DFT results

diamond-cubic Ge in Fd-3m, Co on Ge's site, at the measured lattice, charge -1, spin 1, about C3v symmetry, nucleus: Co with 4 Ge at 2.36 to 2.39 Å, part of the defect and with the most spin; r²SCAN on HSE06 geometries (remark: not checked against measurements; sensitive to the k-mesh; rough, as it's sensitive to the k-mesh); quadrupole coupling eQVzz/h of ⁵⁹Co 36.0 MHz